Simulation summary

TaMoCl<sub>7</sub> (space group P4<sub>2</sub>/mmc); r²SCAN+rVV10; largest altermagnetic band splitting 0.57 eV; mean altermagnetic band splitting 0.224 eV; energy gain of the most stable altermagnetic configuration over the lowest non-altermagnetic one 64.4 meV per magnetic atom
AgI (silver iodide) (space group P4<sub>2</sub>/mmc); DFT (r2SCAN); density 5.38 g cm⁻³; ΔE vs. competing phases 91 meV/atom; atomisation energy per atom 2.28 eV per atom; vs experiment: AgI (phase not stated): cohesive energy 453.23 kJ/mol (enthalpy of atomisation at 298 K); AgI (α (hexagonal), P63mc): density 5.683 g/cm³ (303 K)
Pd<sub>5</sub>AgP (space group P4/mmm); DFT (r2SCAN); density 10.42 g cm⁻³; ΔE vs. competing phases 0 meV/atom; atomisation energy per atom 4.15 eV per atom; density of states at the Fermi level 0.38 per eV per atom
MoGeSb (space group Pmmn); DFT (r2SCAN); shear elastic modulus 76 GPa; Young's modulus 192 GPa
MnInSb<sub>2</sub> (space group I-42d); DFT (r2SCAN); density 5.31 g cm⁻³; ΔE vs. competing phases 179 meV/atom; atomisation energy per atom 2.74 eV per atom; density of states at the Fermi level 0.30 per eV per atom
BaLaFeO<sub>4</sub> (space group I4mm); r²SCAN linear response; magnon bandwidth from linear-response theory 88 meV; θ<sub>CW</sub> (linear response) -707 K; magnon velocity from linear response 37.5 km/s
KRh<sub>2</sub>ZnP (space group P4/nmm); DFT (r2SCAN); formation enthalpy -0.63 eV per atom
K<sub>2</sub>CuSbCl<sub>6</sub> (space group Fm-3m); hybrid DFT (HSE06); computed E<sub>g</sub> (direct) 2.85 eV